Computed values

Calculations on sodium lutetium tetrafluoride [#143] with hybrid DFT (HSE06) yield a calculated band gap of 9.72 eV.

Calculations on Cu₂ZnGeTe₄ [#82] with DFT (r2SCAN) yield a formation energy of -0.23 eV/atom.

With DFT (r2SCAN), we obtain for DyMnB₄ [#55] a density of 7.46 g/cm³, an energy above competing phases of -65 meV/atom and a states at Fermi level of 0.25 per eV per atom.

With r2SCAN+rVV10, we obtain for Sn₄AsSe₃ [#166] a density of 6.31 g/cm³, an energy above competing phases of 50 meV/atom, a cohesive energy of 3.43 eV/atom and a states at Fermi level of 0.37 per eV per atom.

With DFT (PBEsol), we obtain for the (331) facet of ZrNb₂W [#225] a work function of 3.99 eV.

When SnS (Pnma) is measured, the shear modulus is 14.5 GPa (ultrasonic pulse echo) and the Young's modulus is 39.6 GPa (ultrasonic pulse echo). With DFT (r2SCAN), we obtain for rocksalt stannous sulfide [#225] a shear modulus of 33 GPa and a Young's modulus of 84 GPa.

Calculations on 2H-tantalum disulphide [#194] with DFT (r2SCAN) yield a contrast of the reflectance between polarisations at 633 nm of 6 points.

Calculations on the (0001) facet of Zr₂CH₂ [#164] with DFT (r2SCAN) yield a surface energy of 1.16 J/m2.